{"compound": "Ge1 Sb2 Se2 Te2", "system": "2D sheet, uniaxial Δa/a_0 = +1.5% at fixed transverse dimensions, with a the shortest lattice vector", "method": "rVV10", "mean distance to the closest neighbouring atom [Å]": 2.904, "thickness d from the bottommost to the topmost atom [Å]": 10.95, "shortest center-to-vertex distance in the Se coordination polyhedron [Å]": 2.691, "longest Se–neighbour distance in the first coordination sphere [Å]": 2.876}
{"compound": "Mg2CdZnO4", "space_group": "P3m1", "system": "+2.25% shear strain between [1-100] and [0001]", "method": "PBEsol", "mean distance to the closest neighbouring atom [Å]": 1.992, "shortest center-to-vertex distance in the Mg coordination polyhedron [Å]": 1.963, "longest Mg–neighbour distance in the first coordination sphere [Å]": 2.000}
{"compound": "Ti2CuAl", "space_group": "P4/mmm", "system": "+1.8% shear strain between [001] and [110]", "method": "r2SCAN", "mean distance to the closest neighbouring atom [Å]": 2.709, "shortest center-to-vertex distance in the Ti coordination polyhedron [Å]": 2.653, "longest Ti–neighbour distance in the first coordination sphere [Å]": 2.856}
{"compound": "intermetallic AuAg9In2", "space_group": "Cmmm", "system": "+2.4% biaxial (001) strain at constant perpendicular cell length", "method": "PBE", "mean distance to the closest neighbouring atom [Å]": 2.992, "shortest center-to-vertex distance in the Au coordination polyhedron [Å]": 2.976, "longest Au–neighbour distance in the first coordination sphere [Å]": 3.042}
{"compound": "tantalum zirconium nitride (TaZrN2)", "space_group": "P3m1", "system": "in the unit cell of TaNbN2", "method": "PBE", "mean distance to the closest neighbouring atom [Å]": 2.010, "average Zr-site bond length (4 nearest neighbors) [Å]": 2.110}
{"compound": "platinum diselenide", "system": "2D sheet, -2% equibiaxial in-plane strain", "method": "PBE", "mean distance to the closest neighbouring atom [Å]": 2.514, "thickness d from the bottommost to the topmost atom [Å]": 2.701, "shortest center-to-vertex distance in the Pt coordination polyhedron [Å]": 2.514, "longest Pt–neighbour distance in the first coordination sphere [Å]": 2.514}
{"compound": "magnesium orthosilicate", "space_group": "Fd-3m", "system": "shear strain of +1.8% between the [001] and [110] directions", "method": "PBE", "mean distance to the closest neighbouring atom [Å]": 1.795, "shortest center-to-vertex distance in the Si coordination polyhedron [Å]": 1.679, "longest Si–neighbour distance in the first coordination sphere [Å]": 1.682}
{"compound": "S2 Se2 Sn1 V1", "space_group": "P3m1", "system": "+1.6% biaxial (0001) strain at constant perpendicular cell length", "method": "r2SCAN+D3(BJ)", "mean distance to the closest neighbouring atom [Å]": 2.532, "shortest center-to-vertex distance in the V coordination polyhedron [Å]": 2.404, "longest V–neighbour distance in the first coordination sphere [Å]": 2.593}
{"compound": "niobium molybdenum arsenide (NbMoAs4)", "space_group": "Cm", "system": "+2.4% uniaxial deformation along [010], cell otherwise fixed", "method": "r2SCAN", "mean distance to the closest neighbouring atom [Å]": 2.608, "shortest center-to-vertex distance in the Nb coordination polyhedron [Å]": 2.677, "longest Nb–neighbour distance in the first coordination sphere [Å]": 3.458}
{"compound": "Cd2 Ge1 Mg2 O8 Si1", "space_group": "Imm2", "system": "in the unit cell of Mg2Zn2SiGeO8", "method": "PBEsol", "mean distance to the closest neighbouring atom [Å]": 1.795, "average Cd-site bond length (6 nearest neighbors) [Å]": 2.172}
{"compound": "Cu3 Sb1 Se4", "space_group": "I-42m", "system": "shear strain of +1.5% between the [110] and [001] directions", "method": "r2SCAN", "mean distance to the closest neighbouring atom [Å]": 2.424, "shortest center-to-vertex distance in the Se coordination polyhedron [Å]": 2.397, "longest Se–neighbour distance in the first coordination sphere [Å]": 2.619}
{"compound": "barium calcium rhenium sulfide (Ba2CaReS6)", "space_group": "I4/m", "system": "-3% uniaxial deformation along [001], cell otherwise fixed", "method": "PBEsol", "mean distance to the closest neighbouring atom [Å]": 2.517, "shortest center-to-vertex distance in the S coordination polyhedron [Å]": 2.326, "longest S–neighbour distance in the first coordination sphere [Å]": 2.333}
{"compound": "intermetallic Pt3Zn3Sn2", "space_group": "Pm", "system": "+1.6% uniaxial deformation along [010], cell otherwise fixed", "method": "PBE", "mean distance to the closest neighbouring atom [Å]": 2.601, "shortest center-to-vertex distance in the Sn coordination polyhedron [Å]": 2.632, "longest Sn–neighbour distance in the first coordination sphere [Å]": 3.136}
{"compound": "cesium yttrium zirconium oxide (CsYZr2O6)", "space_group": "P4/mmm", "system": "in the unit cell of CsYV2O6", "method": "PBE", "mean distance to the closest neighbouring atom [Å]": 2.095, "average Zr-site bond length (6 nearest neighbors) [Å]": 1.977}
{"compound": "SnPt2SSe5", "system": "sheet, +1% uniaxial strain in its plane, at right angles to a shortest lattice vector, other dimensions held", "method": "PBE", "mean distance to the closest neighbouring atom [Å]": 2.517, "thickness d from the bottommost to the topmost atom [Å]": 3.011, "shortest center-to-vertex distance in the S coordination polyhedron [Å]": 2.416, "longest S–neighbour distance in the first coordination sphere [Å]": 2.449}
{"compound": "Co2VSi", "space_group": "Fm-3m", "system": "on the lattice of Co2FeSi", "method": "PBE", "mean distance to the closest neighbouring atom [Å]": 2.434, "average V-site bond length (8 nearest neighbors) [Å]": 2.434}